- ruthenium at the coincidence-lattice interface of molybdenum (110) with the oxygen-terminated (0001) face of α-quartz SiO$_2$, most stable site, one solute atom per 1.19 nm², matched at 17:6 surface cells, rotated by 4.7°, SiO2 strained by -0.9% and -4.3%: r2SCAN (remark: an idealized interface, with no sites tried inside the SiO2; the partner has distorted) shortest Ru-Mo distance from the solute 2.49 Å, shortest Ru-O distance from the solute 3.24 Å, QTAIM charge of the Ru solute -0.62 e, site volume of the Ru solute from Voronoi tessellation 16.6 Å3